Computed values

ωB97M-V//r2SCAN+rVV10 predicts that the reaction Sc(NMe2)* + F* + HNMe2(g) → Sc(NMe2)2* + HF(g) at a top Sc atom (originally bonded to 6 F) on ScF₃ (100) facet at its site of sixfold coordination (1.62 nm² cell) (remark: not checked against measurements; a state may be metastable) has a ligand uptake energy (negative = exothermic) of 1.34 eV. ωB97M-V//r2SCAN+rVV10 gives the reaction HfCl3* + F* + HCl(g) → HfCl4* + HF(g) at a top Hf atom (originally bonded to 6 F; already out on the surface, 6.3 Å from its lattice site) on fluorinated monoclinic HfO₂(1̄11) surface at a F coverage of 18.3 nm⁻² (in a rebuilt form of the surface, 1.31 nm² cell) (remark: not checked against measurements; a state may be metastable; includes a rearrangement of the surface; the surface has many rebuilt forms, and lower ones may exist; the surface is metastable, as it has a lower form) a ligand uptake energy (negative = exothermic) of 0.51 eV.